First-principles data

[transition-state theory on optB88-vdW//r2SCAN+rVV10] clean Ru(0001) surface, reaction [C4H12O3Si]* + Ru(tmm)(CO)3 → [C4H12O3Si]Ru(tmm)(CO)2* + CO (Ru(tmm)(CO)3 = tricarbonyl(trimethylenemethane)ruthenium) at a full inhibitor layer of butyltrihydroxysilane (bound by Si(nBu)(OH)3 → SiC4H11O3* + ½ H2; 5.1 per nm²), 10 Pa gas pressure, 1.57 nm² cell (remark: not checked against measurements; from a constrained structure, not a true saddle; with estimated vibrations): log10[k(250 °C)/s⁻¹] for the adsorbed precursor state reacting = -32.8
[transition-state theory on r2SCAN+rVV10] hydroxylated (0001) surface of wurtzite ZnO with 5.6 bridging OH groups per nm², reaction C4H9S* → C4H8 + SH* at a full inhibitor layer of butanethiol (bound by BuSH + OH* → C4H9S* + H2O; 5.5 per nm²), 1.44 nm² periodic slab model (remark: this method missed its lab check on layers' densities and losses; the polar slab has an unscreened field): Arrhenius activation energy of the forward reaction at 250 °C = 2.66 eV, log₁₀(Af/s⁻¹) at 250 °C = 14.1, log10 of the forward rate constant in s⁻¹ at 250 °C = -11.6, lg(k_rev/s⁻¹), T = 250 °C = -5.3, Ea,des of the gaseous product at 250 °C (Arrhenius) = 0.31 eV, log10 A (s⁻¹) for desorption of the gaseous product at 250 °C = 15.9
[r2SCAN+rVV10] H/Si(100)-(2×1) at one H per dimer atom, tetraisopropoxohafnium adsorbed, 2.36 nm² periodic slab model: nearest-neighbour distance from the molecule's Hf to surface H = 3.42 Å
[r2SCAN+rVV10] amorphous SiO2 surface bearing 4.1 OH groups per nm², reaction O-H* + MoO2Cl2 → O-MoO2Cl* + HCl at a full inhibitor layer of benzoic acid (bound by PhCOOH + OH* → C7H5O2* + H2O; 3.4 per nm²), less one molecule per cell,, 1.45 nm² periodic slab model (remark: one patch of a glass that a learned potential made; the slab has a lower form): qB(reacting O, TS) from Bader charge analysis = -1.44 e, qB(reacting H, TS) from Bader charge analysis = 0.46 e, qB(reacting Mo, TS) from Bader charge analysis = 2.60 e, qB(reacting Cl, TS) from Bader charge analysis = -0.42 e
[transition-state theory on r2SCAN+rVV10] distorted cubic TaN(100), bare, HfCl4 adsorbed on a full inhibitor layer of 3-hexyne (bound by hexyne → C6H9* + ½ H2; 3.2 per nm²), 10 Pa gas pressure, 1.54 nm² cell (remark: not checked against measurements; the ideal slab's distortion is peculiar to this cell; with estimated vibrations): common logarithm of the fraction of sites occupied by the intact molecule at equilibrium at 250 °C, disregarding reactions = -8.6
[RPBE//r2SCAN+rVV10] bare TiN(100) surface, reaction MoO2(acac)2 → C10H13MoO6* + H* (by C-H scission, with the H going to the surface's N; MoO2(acac)2 = bis(acetylacetonato)dioxomolybdenum), 1.78 nm² periodic slab model (remark: r2SCAN+rVV10 missed its lab check on barriers; crowded by its periodic images; the adsorbed molecule has a nearly broken bond): ETS − EIS, with the adsorbed state as initial state (IS) = 1.48 eV
[transition-state theory on r2SCAN+rVV10] amorphous HfO2 surface bearing 6.7 OH groups per nm², reaction O-H* + Hf(NMe2)4 → O-Hf(NMe2)3* + HNMe2 (Hf(NMe2)4 = tetrakis(dimethylamido)hafnium) at a full inhibitor layer of octylphosphonic acid (bound by OctPO3H2 + OH* → PC8H17O3* + H* + H2O; 5.0 per nm²), less one molecule per cell,, 10 Pa gas pressure, 1.19 nm² cell (remark: not checked against measurements; from a constrained structure, not a true saddle; one patch of a glass that a learned potential made; the final products' energy is unknown; the reference layer relaxed to a lower form; with estimated vibrations): log10(net TOF / s⁻¹) at 150 °C, without competing reactions = -61.5, log10(net TOF / s⁻¹) at 250 °C, without competing reactions = -50.8, log10(net TOF / s⁻¹) at 350 °C, without competing reactions = -43.5
[r2SCAN+rVV10] clean Cu(111) surface, reaction AlHMe2 → AlHMe* + Me* (AlHMe2 = hydridodimethylaluminium) at a full inhibitor layer of butanethiol (bound by BuSH → C4H9S* + ½ H2; 6.1 per nm²), 1.48 nm² periodic slab model (remark: not checked against measurements; from a constrained structure, not a true saddle; the inhibitors move aside, over an unknown barrier; the top may be a constrained point on the way into the layer): transition-state energy relative to the separated reactants = 1.51 eV, ΔETS, inhibited minus uninhibited surface, each at its best site = 2.84 eV
[r2SCAN+rVV10] clean W(110) surface, tetrakis(dimethylamido)hafnium adsorbed on a full inhibitor layer of (dimethylamino)dimethyl(3,3,3-trifluoropropyl)silane (bound by SiMe2(C2H4CF3)(NMe2) → SiC6H13NF3* + CH3*; 1.3 per nm²), less one molecule per cell,, 1.48 nm² periodic slab model: nearest-neighbour distance from the molecule's N to surface W = 2.28 Å, nearest-neighbour distance from the molecule's Hf to surface W = 2.94 Å, z(Hf, precursor) − z(top heavy atom, undisturbed layer) = -2.3 Å, Bader charge of the adsorbate = -0.36 e
[transition-state theory on optB88-vdW//r2SCAN+rVV10] hydroxylated monoclinic ZrO2(-111), with 4.5 bridging OH per nm², carrying the product of Ru(chd)(CO)3 → Ru(chd)(CO)2* + CO, reaction Ru(chd)(CO)2* + H2 → Ru(chd)(CO)(H2)* + CO, 1.33 nm² cell, gas at 10 Pa (remark: not checked against measurements): log10[k(250 °C)/s⁻¹] for the adsorbed precursor state reacting = -0.7
[optB88-vdW//r2SCAN+rVV10] amorphous Ta2O5 with 4.7 OH per nm², carrying the product of Ru(PhEt)(Et-chd) → RuC8H12* + C8H10* (and then C8H10 leaves to the gas), reaction Ru(Et-chd)* + H2 → Ru(H2)* + Et-chd (with the co-reactant's H-H bond parted), 1.27 nm² cell (remark: not checked against measurements; one patch of a glass that a learned potential made; the precursor's own reaction is doubtful; the slab has a lower form): ΔE_rxn (separated reactants → separated products) = 1.10 eV
[r2SCAN+rVV10] Si0.5Ge0.5(100)-(2×1) with the dangling bond of each dimer atom saturated by one H, reaction Ge-H* + Ru(tmm)(CO)3 → Ge-Ru(CO)3(tmm·H)* (Ru(tmm)(CO)3 = tricarbonyl(trimethylenemethane)ruthenium), 1.22 nm² periodic slab model (remark: this method missed its lab check on barriers; a higher saddle may lie on the way; an unconfirmed saddle; one random arrangement of the alloy): ETS − EIS, with the adsorbed state as initial state (IS) = 1.54 eV, transition-state energy relative to the separated reactants = 1.12 eV
[transition-state theory on rev-vdW-DF2//r2SCAN+rVV10] β-Si3N4(0001) with 6.0 Si-H and 6.0 NH per nm², reaction N-H* + Ru(EtCp)2 → N-Ru(EtCp)* + EtCpH (Ru(EtCp)2 = bis(ethylcyclopentadienyl)ruthenium), 1.50 nm² cell, gas at 10 Pa (remark: this method missed its lab check on sticking probabilities; other bonds change too; with estimated vibrations): log10(net TOF / s⁻¹) at 150 °C, without competing reactions = -28.3, log10(net TOF / s⁻¹) at 250 °C, without competing reactions = -23.1, log10(net TOF / s⁻¹) at 350 °C, without competing reactions = -19.5, log10(net TOF / s⁻¹) at 450 °C, without competing reactions = -16.9
[transition-state theory on optB88-vdW//r2SCAN+rVV10] clean Pt(111) surface, reaction HfCl4 → HfCl3* + Cl* at a full inhibitor layer of trimethoxy(propyl)silane (bound by Si(nPr)(OMe)3 → SiC6H15O3* + ½ H2; 1.8 per nm²), 10 Pa gas pressure, 1.67 nm² cell (remark: not checked against measurements; from a constrained structure, not a true saddle; the top may be a constrained point on the way into the layer; with estimated vibrations): log10[k(250 °C)/s⁻¹] for the adsorbed precursor state reacting = 5.9, lg(k_rev/s⁻¹), T = 250 °C = 8.8
[transition-state theory on r2SCAN+rVV10 (no better than guessing on published processes)] bare Ru(0001) versus chlorinated monoclinic HfO2(-111), with 2.3 terminal Cl and 6.9 bridging Cl per nm², initial uptake of RuO4 with no inhibitor, precursor at 10 Pa (remark: this method missed its lab check on sticking probabilities; first steps on ideal surfaces, not a film's selectivity; the limits are for a further step that takes 1 s or no time; this approach missed its lab check on selectivity; uptake on Ru(0001) may be too high): lower limit of log10 of the uptake rate on Ru(0001) over that on chlorinated HfO2 (150 °C) = 14.4, lower limit of log10 of the uptake rate on Ru(0001) over that on chlorinated HfO2 (250 °C) = 12.4, lower limit of log10 of the uptake rate on Ru(0001) over that on chlorinated HfO2 (350 °C) = 11.1, upper limit of log10 of the uptake rate on Ru(0001) over that on chlorinated HfO2 (150 °C) = 24.4, upper limit of log10 of the uptake rate on Ru(0001) over that on chlorinated HfO2 (250 °C) = 22.9, upper limit of log10 of the uptake rate on Ru(0001) over that on chlorinated HfO2 (350 °C) = 21.8
[r2SCAN+rVV10] hydroxylated rutile SnO2(110) with terminal and bridging OH at 4.7 and 4.7 per nm² respectively, tricarbonyl(trimethylenemethane)ruthenium adsorbed, 1.29 nm² periodic slab model (remark: sensitive to the slab's thickness): change in the surface-normal dipole moment per cell on adsorption, positive if its positive end is on the vacuum side = -0.02 e Å, vibrational zero-point term in the adsorption energy = 0.02 eV, ΔS_ads (harmonic, 250 °C, 1 bar) = -171 J/(mol K)
[transition-state theory on optB88-vdW//r2SCAN+rVV10 (no better than guessing on published processes)] H:Si0.5Ge0.5(100)-2×1 (one H per dimer atom) vs a-SiO2 (4.1 OH nm⁻²), initial uptake of tricarbonyl(trimethylenemethane)ruthenium with no inhibitor, gas-phase precursor at a pressure of 10 Pa (remark: r2SCAN+rVV10 missed its lab check on sticking probabilities; first steps on ideal surfaces, not a film's selectivity; one patch of a glass that a learned potential made; the limits are for a further step that takes 1 s or no time; the reference surface relaxed to a lower form; the slab has a lower form; this approach missed its lab check on selectivity; uptake on H-terminated SiGe is rough): lower bound on log10 of the ratio of the uptake rate on H-terminated SiGe to that on SiO2 at 250 °C = -7.6, lower bound on log10 of the ratio of the uptake rate on H-terminated SiGe to that on SiO2 at 350 °C = -6.1, log10 relative uptake rate on H-terminated SiGe vs. SiO2 at 250 °C (upper limit) = -5.4, log10 relative uptake rate on H-terminated SiGe vs. SiO2 at 350 °C (upper limit) = -2.1
[optB88-vdW//r2SCAN+rVV10] amorphous Al2O3 with 7.2 OH per nm², reaction [C8H17O3P]H* + MoO2Cl2 → [C8H17O3P]MoO2Cl* + HCl at a full inhibitor layer of octylphosphonic acid (bound by OctPO3H2 → OctPO3H2*; 4.5 per nm²), 1.11 nm² cell (remark: not checked against measurements; from a constrained structure, not a true saddle; one patch of a glass that a learned potential made; the constraint may raise the top; the products lie above the transition state; the reference layer relaxed to a lower form; the slab has a lower form): transition-state energy relative to the separated reactants = 0.88 eV
[r2SCAN+rVV10] amorphous WO3 with 4.1 OH per nm² (a model of tungsten's native oxide), carrying the product of O-H* + Mo(MeCp)(CO)2(NO) → O-Mo(CO)2(NO)* + MeCpH, H2 adsorbed, 1.46 nm² cell (remark: not checked against measurements; includes a rearrangement of the surface; one patch of a glass that a learned potential made; the precursor's own reaction is doubtful): molecular adsorption energy (negative if bound) = -0.30 eV
[transition-state theory on r2SCAN+rVV10] disordered RuO2 layer on Ru(0001), with 3.8 OH per nm² (a model of ruthenium's native oxide), reaction C2H3O2* → CH3* + CO2 at a full inhibitor layer of acetic acid (bound by AcOH + OH* → C2H3O2* + H2O; 3.8 per nm²), 1.57 nm² cell (remark: this method missed its lab check on layers' densities and losses; one patch of a glass that a learned potential made): Ea,des of the gaseous product at 250 °C (Arrhenius) = 0.62 eV, log10 A (s⁻¹) for desorption of the gaseous product at 250 °C = 15.3, common logarithm of k_des in s⁻¹ for the volatile product at 250 °C = 9.3
[transition-state theory on r2SCAN+rVV10] model native oxide of Mo: a-MoO3, 4.1 OH nm⁻², MoO2Cl2 adsorbed on a full inhibitor layer of ethanol (bound by EtOH + OH* → C2H5O* + H2O; 3.4 per nm²), 1.46 nm² periodic slab model (remark: not checked against measurements; one patch of a glass that a learned potential made; with estimated vibrations): Arrhenius E_des for intact molecular desorption at 400 °C = 0.82 eV, log10 of the pre-exponential for desorption of the adsorbed molecule without reaction, in s⁻¹, at 400 °C = 18.1, log10 of the rate coefficient for molecular desorption in s⁻¹ at 250 °C = 10.2, log10 of the rate coefficient for molecular desorption in s⁻¹ at 400 °C = 12.0, log10 of the rate coefficient for molecular desorption in s⁻¹ at 550 °C = 13.1
[transition-state theory on optB88-vdW//r2SCAN+rVV10] Cu2O(100) with 5.6 bridging OH per nm² (a model of copper's native oxide), carrying the product of Mo(C6H6)2 → C12H11Mo* + H* (by C-H scission), H2 adsorbed, 1.43 nm² cell, gas at 10 Pa (remark: not checked against measurements; the precursor's own reaction is doubtful): common logarithm of the fraction of sites occupied by the intact molecule at equilibrium at 250 °C, disregarding reactions = -7.6